DFT results

Task: estimate the r²SCAN result for a complex of an Al substitutional and a H interstitial defect in diamond-cubic Ge in Fd-3m (at the measured lattice, charge 0, Cs symmetry, local vibrational mode: the highest of 5, an asymmetric Ge-H-Al stretch) (remark: the cell may be too small).
Answer: mode kinetic energy fraction on the defect H 0.99 and tilt of the defect H atom's oscillation direction away from ⟨111⟩ 2 deg